Simulation summary

Formula & System & Functional & Remark & Result \\
\hline
the aqueous oxidation of the Si-H bond of Si(BH3⁻)(SiH3)(OH)-H (a cluster model of silicon with boron) by HO2⁻ & 3 further explicit waters, etchant at 1 mol/L, multistep oxidation & PBE0-D3(BJ)/SMD//B3LYP-D4 & this method missed its lab check; continuum solvation is poor at so high a charge & Gibbs energy barrier at 25 °C (largest rise from the reactants or any minimum reached first) 84.5 kJ/mol; log10 of the Eyring rate per bond in s⁻¹ (25 °C, 1 mol/L of etchant) -2.0 \\
the aqueous cleavage of the Si-C bond of SiF3-CH3 (a cluster model of a low-k organosilicate) by OH⁻ & 6 further explicit waters, etchant at 1 mol/L, an alternative to the lowest path found, associative path & ωB97M-V/SMD//B3LYP-D4 & this method missed its lab check & Gibbs energy barrier at 25 °C (largest rise from the reactants or any minimum reached first) 145.0 kJ/mol \\
aqueous cleavage of the B-O bond of B(OH)2-OSi(OH)3 (a cluster model of borosilicate glass) by water (helped by F⁻) & 3 additional explicit water molecules, 1 M etchant, associative mechanism & r²SCAN-D4/SMD//B3LYP-D4 & this method missed its lab check & Gibbs energy barrier at 25 °C (largest rise from the reactants or any minimum reached first) 35.9 kJ/mol; log10 of the Eyring rate per bond in s⁻¹ (25 °C, 1 mol/L of etchant) 6.5 \\
aqueous cleavage of the B-O bond of [B(OH)3-OSiH3]⁻ (a cluster model of borosilicate glass) by F⁻ & 3 additional explicit water molecules, 1 M etchant, dissociative pathway & ωB97M-V/C-PCM//B3LYP-D4 & this method missed its lab check; continuum solvation is poor at so high a charge & Gibbs energy barrier at 25 °C (largest rise from the reactants or any minimum reached first) 54.6 kJ/mol; log10 of the Eyring rate per bond in s⁻¹ (25 °C, 1 mol/L of etchant) 3.2 \\
aqueous cleavage of the Si-Si bond of Si(OSiH3)(SiH3)(OH)-SiH3 (a cluster model of silicon with oxygen) by water & model with 3 extra explicit waters, reacting associatively in pure water & ωB97M-V/C-PCM//B3LYP-D4 & this method missed its lab check & Gibbs energy barrier at 25 °C (largest rise from the reactants or any minimum reached first) 97.6 kJ/mol; log10 of the Eyring rate per bond in s⁻¹ (25 °C, in pure water) -4.3 \\
aqueous cleavage of the Si-O bond of Si(OH)2-O in the ring Si(OH)2O(Si(OH)2O)2 (a cluster model of strained SiO2) by HF2⁻ & 1 M etchant, 3 more waters treated explicitly, associative channel, distinct from the lowest-lying path found & r²SCAN-D4/SMD//B3LYP-D4 & this method missed its lab check; a structure keeps a stray imaginary mode & Gibbs energy barrier at 25 °C (largest rise from the reactants or any minimum reached first) 48.7 kJ/mol \\
Si-O bond breaking (Ti silicate cluster: Si(OH)₃-OTi(OH)₃, attacking species: H2O, assisting species: H₃PO₄, solvent: water) & 1 M etchant, 3 more waters treated explicitly, associative channel, distinct from the lowest-lying path found & LC-ωPBE-D3(BJ)/SMD//B3LYP-D4 & this method missed its lab check; the metal has fewer neighbors than in many solids, so may react far more easily than its film; the metal may hold too few waters; forms with a further bridge, which can be much lower, were left out & Gibbs energy barrier at 25 °C (largest rise from the reactants or any minimum reached first) 87.5 kJ/mol \\
aqueous reaction [B(OH)₃-OH]⁻ + HF (B-O bond cleavage) & 3 additional explicit water molecules, 1 M etchant, dissociative pathway & ωB97M-V/SMD//B3LYP-D4 & this method missed its lab check & Gibbs energy barrier at 25 °C (largest rise from the reactants or any minimum reached first) 25.4 kJ/mol; log10 of the Eyring rate per bond in s⁻¹ (25 °C, 1 mol/L of etchant) 8.3 \\
aqueous oxidation of the Si-Si bond of Si(SiH3)(NH2)(OH)-SiH3 (a cluster model of silicon with nitrogen) by H2O2 & 3 additional explicit water molecules, 1 M etchant, stepwise oxidation & ωB97M-V/C-PCM//B3LYP-D4 & this method missed its lab check & Gibbs energy barrier at 25 °C (largest rise from the reactants or any minimum reached first) 68.6 kJ/mol; log10 of the Eyring rate per bond in s⁻¹ (25 °C, 1 mol/L of etchant) 0.8 \\
the aqueous cleavage of the B-O bond of B(OH)2-OSi(OH)3 (a cluster model of borosilicate glass) by water & 3 further explicit waters, in pure water, associative path & DLPNO-CCSD(T)/CBS//B3LYP-D4 plus ωB97M-V/SMD solvation & this method missed its lab check & Gibbs energy barrier at 25 °C (largest rise from the reactants or any minimum reached first) 64.5 kJ/mol; log10 of the Eyring rate per bond in s⁻¹ (25 °C, in pure water) 1.5 \\
aqueous cleavage of the Si-Cl bond of Si(OSiH3)(OH)2-Cl (a cluster model of SiO2 with leftover Cl) by F⁻ & 3 additional explicit water molecules, 1 M etchant, associative mechanism & LC-ωPBE-D3(BJ)/SMD//B3LYP-D4 & this method missed its lab check & Gibbs energy barrier at 25 °C (largest rise from the reactants or any minimum reached first) 35.1 kJ/mol; log10 of the Eyring rate per bond in s⁻¹ (25 °C, 1 mol/L of etchant) 6.7 \\
Si-O bond-breaking step in wet etching of low-k SiCOH (modeled by the Si(CH₃)₂(OH)-OSiH₃ cluster) by H₃PO₄ in water & 1 M etchant, 3 more waters treated explicitly, associative channel, distinct from the lowest-lying path found & LC-ωPBE-D3(BJ)/SMD//B3LYP-D4 & this method missed its lab check & Gibbs energy barrier at 25 °C (largest rise from the reactants or any minimum reached first) 108.0 kJ/mol \\